PBEsol predicts that Mn4Co2SnSi (P-4m2) (superlattice with a 2 + 2 repeat) (remark: doubtful) has an enthalpy of formation of -0.2 eV per atom.

LAK gives HfNbSeSTe2 (P3m1) (superlattice with a 2 + 2 repeat) (remark: doubtful: it includes the strain energy of another functional's geometry) an enthalpy of formation of -0.9 eV per atom.

MS0 predicts that Cs3CuAgI (Pmma) (superlattice with a 2 + 2 repeat) (remark: doubtful: it includes the strain energy of another functional's geometry) has an enthalpy of formation of -0.4 eV per atom.

r2SCAN predicts that AgCu2I2Br2 (P-42m) (superlattice with a 2 + 2 repeat) has an enthalpy of formation of -0.4 eV per atom.

PBEsol predicts that LaYAs2Te2 (P2_1/m) (superlattice with a 2 + 2 repeat) has an enthalpy of formation of -1.2 eV per atom.

r2SCAN predicts that Mn2Ir5Rh5 (Pmma) (2 + 2 superlattice) (remark: doubtful: it includes the strain energy of another functional's geometry) has an enthalpy of formation of -0.1 eV per atom.

PBEsol predicts that tetragonal scheelite BiVO4 has an enthalpy of formation of -2.0 eV per atom.

r2SCAN gives Co2Al2SiGe (P4mm) (superlattice with a 1 + 1 repeat) (remark: doubtful: it includes the strain energy of another functional's geometry) an enthalpy of formation of -0.3 eV per atom.

PBEsol predicts that PtAg3 (Pm-3m) has an enthalpy of formation of 0.0 eV per atom.

WC predicts that SrMgO4 (C2) (remark: doubtful: it includes the strain energy of another functional's geometry) has an enthalpy of formation of -1.7 eV per atom.

PBEsol predicts that ScCu4Sn (F-43m) has an enthalpy of formation of -0.2 eV per atom.

PBEsol gives Ta5V5Ru2 (Pmmm) (1 + 1 superlattice) an enthalpy of formation of -0.1 eV per atom.

HSE06 predicts that Ti2Pt (I4/mmm) has an enthalpy of formation of -0.8 eV per atom.

HSE06 predicts that MgCdTeSe (P4/mmm) (superlattice with a 1 + 1 repeat) (remark: doubtful: it includes the strain energy of another functional's geometry) has an enthalpy of formation of -0.8 eV per atom.

r2SCAN gives AlB2-type YB2 (P6/mmm) an enthalpy of formation of -0.6 eV per atom.

TPSS gives BaPdAgBiSb (P4/nmm) (superlattice with a 1 + 1 repeat) (remark: doubtful: it includes the strain energy of another functional's geometry) an enthalpy of formation of -0.6 eV per atom.

PET-MAD-S 1.6 (machine-learned potential) gives Ca2MgBeSb2H2 (P3m1) (superlattice with a 2 + 2 repeat) an enthalpy of formation of -0.6 eV per atom.

r2SCAN gives Ir2Sn2SeS (Pc) (superlattice with a 2 + 2 repeat) an enthalpy of formation of -0.5 eV per atom.

MACE-MPA-0+D3(BJ) (machine-learned potential) predicts that GeSe2 (P2_1/c) has an enthalpy of formation of -0.3 eV per atom. In experiments on GeSe2 (phase not stated), the formation enthalpy is -93.2 kJ/mol (single crystal, 298.15 K, mean of two discrepant calorimetric methods, uncertainty 12 kJ/mol, fluorine combustion).

PBEsol gives Pb3SnTe4 (C2/m) an enthalpy of formation of -0.4 eV per atom.

PBEsol predicts that Hf2Ti2PdCu (Cmm2) (superlattice with a 2 + 2 repeat) has an enthalpy of formation of -0.3 eV per atom.

PBEsol gives Zr6Al2BC (Fm-3m) (superlattice with a 1 + 1 repeat) an enthalpy of formation of -0.5 eV per atom.

PBEsol gives K2Na2PoTe (P4mm) (superlattice with a 1 + 1 repeat) an enthalpy of formation of -0.9 eV per atom.

r2SCAN predicts that In2Ga2P2AsSb (C2) (superlattice with a 1 + 1 repeat) has an enthalpy of formation of -0.3 eV per atom.

r2SCAN predicts that HfZrW2Si2 (Fmm2) has an enthalpy of formation of -0.4 eV per atom.

WC predicts that Cs2Zn2AsP (P-3m1) (superlattice with a 2 + 2 repeat) (remark: doubtful: it includes the strain energy of another functional's geometry) has an enthalpy of formation of -0.4 eV per atom.

HSE06 predicts that Ba2Sr2SbBiO (I4mm) (superlattice with a 1 + 1 repeat) has an enthalpy of formation of -1.6 eV per atom.

PET-MAD-S 1.6 (machine-learned potential) gives D022 NbAl3 (I4/mmm) an enthalpy of formation of -0.5 eV per atom.

PBEsol gives Mg2TiGeO6 (C2/m) (superlattice with a 1 + 1 repeat) an enthalpy of formation of -2.5 eV per atom.

r2SCAN predicts that CdHgAs2P2 (C222) (2 + 2 superlattice) has an enthalpy of formation of 0.0 eV per atom.

vdW-DF3-opt2 gives purple plague (AuAl2) an enthalpy of formation of -0.4 eV per atom. Measurements on it find a formation enthalpy of -30.2 kcal/mol, or -0.437 eV/atom (298 K).

PBEsol predicts that NbVMo2B4 (Amm2) has an enthalpy of formation of -0.7 eV per atom.